- AgOSSb (P2$_1$): r²SCAN d$_{NN}$(Sb–O) 2.01 Å, d$_{NN}$(Ag–S) 2.36 Å
- yttrium nickel antimonide Y$_5$NiSb$_2$ (Pnma), 121Sb Mössbauer effect: r2SCAN+rVV10 Sb isomer shift δ (vs. InSb) 1.78 mm/s, signed quadrupole coupling constant (QCC) of Sb 2.51 mm/s, Sb-site V$_{zz}$ -5.72 ×10²¹ V/m², asymmetry parameter of the electric field gradient at Sb 0.77
- Cl$_2$La$_4$OS$_4$ (Cmc2$_1$): r²SCAN ΔE$_{hull}$ 16 meV per atom, cohesion energy 5.81 eV/atom, crystal density 4.79 g cm⁻³
- BaUZrO6 (P-31c): r²SCAN calculated E$_g$^dir (with SOC) 2.21 eV
- zinc aluminum sulfide ZnAl$_4$S$_7$ (Pmn2$_1$): r2SCAN+rVV10 modulus of rigidity 19.1 GPa, tensile modulus 46.9 GPa, ν 0.23, crystal density 2.29 g cm⁻³, inverse volume compressibility 28.9 GPa, universal anisotropy index (5G_V/G$_R$ + K$_V$/K$_R$ − 6) 0.84
- intermetallic MgZrAl$_2$ (P4/mmm): r²SCAN mean Bader atomic volume of magnesium 6.0 Å^3, mean Bader atomic volume of zirconium 19.2 Å^3, mean Bader atomic volume of aluminum 24.0 Å^3
- intermetallic Fe$_2$Pt$_6$Au (C2/m): r²SCAN Fe-site V$_{zz}$ -1.55 ×10²¹ V/m², asymmetry parameter of the electric field gradient at Fe 0.02
- intermetallic YFePd$_6$ (P4/mmm): r²SCAN ε″ (interband, 3 eV) 21, ε″ (interband, 5 eV) 7.1
- intermetallic Y$_3$Ir$_2$ (R$\bar{3}$c): r²SCAN unscreened Drude ħω_p 2.91 eV, first (lowest) plasmon energy 12.59 eV, α$_s$ (opaque sample) 49 %, luminous transmittance T$_{lum}$ for a 10 nm thin film 28 %, width of the photon-energy range with hyperbolic dispersion 0.00 eV, average imaginary part of the interband relative permittivity (800–2500 nm) 27
- silver manganese bromide Ag$_6$MnBr$_{12}$ (R$\bar{3}$): HSE06 highest Mn on-site moment magnitude within atom-centered spheres 4.36 μB, highest Br on-site moment magnitude within atom-centered spheres 0.22 μB, highest Ag on-site moment magnitude within atom-centered spheres 0.20 μB
- nickel gallium arsenide Ni$_8$GaAs$_2$ (C2/m): r²SCAN ε″ (interband, 3 eV) 10, ε″ (interband, 5 eV) 7.5
- Mg6Ag5Au (Cmmm): r²SCAN Ag 4d partial density of states at the Fermi level per eV per Ag atom 0.024, Au 5d partial density of states at the Fermi level per eV per Au atom 0.039